Computed values

Within rev-vdW-DF2, the band of the Si-O stretch of O bonded to Hf and Si (mixed with the Hf-O stretch of O bonded to Hf and Si; one mode per cell) at the reacting site before the step Hf-O-H* + Zr(NMe2)4 → Hf-O-Zr(NMe2)3* + HNMe2 (earlier: HfCl4 binds at O-H and loses Cl as HCl, then H2O replaces the grafted group's Cl with OH, releasing HCl (three times)) on Q³ α-cristobalite SiO₂(101) surface (4.9 SiOH nm⁻²) (1.6 nm² per periodic cell) (remark: such values missed their lab check in r2SCAN+rVV10) is found to have a harmonic normal-mode frequency of 1019 cm⁻¹.